Calculated properties

HSE06 ΔSCF on r²SCAN geometries run on amorphous In-Ga-Zn oxide (In:Ga:Zn = 1:1:4), metal atom (of those within 4 Å) whose 1s level changes most at an O vacancy (charge +2) (remark: not checked against measurements; a learned potential made the glass; without the cell's charged background, about 0.2 eV higher per unit of positive charge; some sites include a lasting rearrangement of the glass) finished: Zn 2p BE shift vs. the defect-free film's Zn mean (average of the 13 sites with 3 O as bonded neighbors) = 0.87 eV
r²SCAN ΔSCF run on a-InGaZnO4 (low density, 4.75 g/cc), Zn atom (neighbours O at 1.96, 1.96 and 2.15 Å; H at 1.73 Å; nearest metal Zn at 2.63 Å; 1.73 Å from the defect) at an O vacancy with one H 4.3 Å away (charge +1; as H on metal; the missing O was bonded to 2 In and 1 Ga; the metals nearest to the vacant site are Ga at 1.9 Å, In at 2.4 Å, In at 2.9 Å, Zn at 3.3 Å and Zn at 4.0 Å) (remark: not checked against measurements; a learned potential made the glass; without the cell's charged background, about 0.2 eV higher per unit of positive charge) finished: ΔBE(Zn 2p) relative to the Zn mean in the defect-free film = 0.60 eV
r²SCAN ΔSCF run on Si, defect pair of a substitutional Te atom and a substitutional Zn atom, charge 0, atom: Zn with 3 Si at 2.32 Å and 1 Te at 2.67 Å, part of the defect (remark: such values missed their lab check, which had only other elements; one k-point can split like atoms by about 0.3 eV) finished: Zn 2p core-level binding energy shift relative to substitutional Zn on the Si site in charge state -2 = 1.03 eV, initial-state component of the Zn 2p XPS chemical shift, referenced to zinc substituting for silicon in the -2 charge state = 0.79 eV, final-state contribution to the Zn 2p core-level shift relative to Zn on the Si site in charge state -2 = 0.24 eV
LAK ΔSCF on r²SCAN geometries run on amorphous mixed oxide of indium, gallium and zinc in the atomic proportions 2:1:3, Zn atom (neighbours O at 1.93, 1.96, 2.05 and 2.08 Å; nearest metal Zn at 2.94 Å), defect-free, melt-quenched sample 7 (remark: not checked against measurements; a learned potential made the glass) finished: ΔBE(Zn 2p) relative to the Zn mean in the defect-free film = 0.06 eV
r²SCAN ΔSCF run on amorphous oxide of Ga and Zn in the atomic ratio 1:2, Zn atom (with a share of the trapped electrons; neighbours O at 2.00, 2.18 and 2.19 Å; nearest metal Ga at 2.52 Å; 1.5 Å from the defect) at an O vacancy (charge 0; the missing O was bonded to 2 Ga and 1 Zn; nearest metals Zn at 1.5 Å, Ga at 1.9 Å, Ga at 2.4 Å, Zn at 3.2 Å and Zn at 3.4 Å) (remark: not checked against measurements; a learned potential made the glass) finished: ΔBE(Zn 2p) relative to the Zn mean in the defect-free film = 0.53 eV
LAK ΔSCF on r²SCAN geometries run on amorphous In-Ga-Zn oxide (In:Ga:Zn = 1:3:6), Zn atom (neighbours O at 1.92, 1.92 and 2.07 Å; H at 1.68 Å; nearest metal Zn at 2.67 Å; 1.68 Å from the defect) at interstitial H (charge -1; as H on metal; nearest metals Zn at 1.7 Å, Zn at 1.7 Å, Zn at 3.1 Å, Zn at 3.1 Å and Zn at 3.3 Å) (remark: not checked against measurements; a learned potential made the glass; usually not the lowest form at this charge; without the cell's charged background, about 0.2 eV higher per unit of positive charge) finished: ΔBE(Zn 2p) relative to the Zn mean in the defect-free film = -0.15 eV
r²SCAN ΔSCF run on amorphous In-Zn oxide (In:Zn = 1:3), Zn atom (with a share of the trapped electrons; neighbours O at 1.97, 2.09 and 2.12 Å; nearest metal In at 2.55 Å; 4.7 Å from the defect) at interstitial H (charge -1; as a hydroxyl; nearest metals In at 2.6 Å, Zn at 2.7 Å, In at 2.7 Å, Zn at 2.9 Å and Zn at 2.9 Å) (remark: not checked against measurements; a learned potential made the glass; it may ionize in a larger cell; metals trap two of the electrons, and in HSE06 such forms are almost never as stable as charge +1; includes a lasting rearrangement of the glass; without the cell's charged background, about 0.2 eV higher per unit of positive charge) finished: ΔBE(Zn 2p) relative to the Zn mean in the defect-free film = 0.30 eV
LAK ΔSCF on r²SCAN geometries run on amorphous mixed oxide of indium, gallium and zinc in the atomic proportions 2:1:2, Zn atom (neighbours O at 2.03, 2.03 and 2.05 Å; H at 1.54 Å; nearest metal Zn at 2.67 Å; 1.54 Å from the defect) at an O vacancy with one H 2.2 Å away (charge -1; as H on metal; the missing O was bonded to 1 In and 3 Zn; the metals nearest to the vacant site are Zn at 1.5 Å, In at 1.9 Å, Zn at 2.4 Å, Zn at 2.5 Å and Zn at 3.7 Å) (remark: not checked against measurements; a learned potential made the glass; metals trap two of the electrons, and in HSE06 such forms are almost never as stable as charge +1; without the cell's charged background, about 0.2 eV higher per unit of positive charge) finished: ΔBE(Zn 2p) relative to the Zn mean in the defect-free film = 0.13 eV
PBEsol ΔSCF on HSE06 geometries run on a-Al2O3/a-InGaZn4O7 stack, Zn atom (bonded to 3 O at 1.97 to 2.07 Å and 1 N at 2.00 Å; bonded to the added N; 3.1 Å into the amorphous InGaZn4O7 from the interface) at an O vacancy with added N (charge +4; spin moment 1 μB; 1.7 Å into the amorphous InGaZn4O7 from the interface) in a stack (remark: atoms' shifts narrowly missed their lab check; one small model of the interface; the mean of any spin-split line; includes a wider rearrangement of the stack; atoms move off their sites) finished: ΔE_B(Zn 2p) relative to the same atom in the defect-free system = 0.72 eV
LAK ΔSCF on r²SCAN geometries run on amorphous Ga-Zn oxide (Ga:Zn = 5:1), Zn atom (with a share of the trapped electrons; neighbours O at 1.95, 2.05 and 2.06 Å; nearest metal Ga at 2.46 Å; 4.11 Å from the defect) at interstitial H (charge -1; as a hydroxyl; nearest metals Ga at 2.4 Å, Ga at 2.5 Å, Zn at 2.8 Å, Ga at 2.9 Å and Ga at 3.0 Å) (remark: not checked against measurements; a learned potential made the glass; metals trap two of the electrons; includes a lasting rearrangement of the glass; without the cell's charged background, about 0.2 eV higher per unit of positive charge) finished: ΔBE(Zn 2p) relative to the Zn mean in the defect-free film = -0.25 eV
LAK ΔSCF on r²SCAN geometries run on amorphous mixed oxide of indium, gallium and zinc in the atomic proportions 3:1:2, Zn atom (neighbours O at 1.95, 1.97 and 2.00 Å; H at 1.64 Å; nearest metal Zn at 3.12 Å; 1.64 Å from the defect) at two interstitial H from a split H2 (charge 0; as one H on metal and a hydroxyl; the metals nearest to either H are Zn at 1.6 Å, Zn at 1.9 Å, Ga at 2.3 Å, Zn at 2.5 Å and In at 2.7 Å) (remark: not checked against measurements; a learned potential made the glass; includes a lasting rearrangement of the glass) finished: ΔBE(Zn 2p) relative to the Zn mean in the defect-free film = 0.05 eV
HSE06 ΔSCF on r²SCAN geometries run on amorphous mixed oxide of indium, gallium and zinc in the atomic proportions 4:2:3, nearest metal to an H on metal at interstitial H (charge -1) (remark: not checked against measurements; a learned potential made the glass; without the cell's charged background, about 0.2 eV higher per unit of positive charge; some sites include a lasting rearrangement of the glass; most sites probably have a lower form) finished: mean Zn 2p core-level binding-energy shift over 8 Zn sites (relative to the Zn mean in the defect-free film) = -0.05 eV